First-principles data

With DFT-r2SCAN, we obtain for BaCaTa2O7 (Immm) an elastic constant (C44) of 70.3 GPa, an elastic constant (C55) of 41.8 GPa and an elastic constant (C66) of 81.6 GPa.

Calculations on Ga$_{3}$FeSr (Pm$\bar{3}$m) with DFT-r2SCAN yield a plasma frequency of 2.22 eV, a rms Fermi velocity of 3.01 ×10⁵ m/s and a resistivity times mean free path of 31.4 ×10⁻¹⁶ Ω m².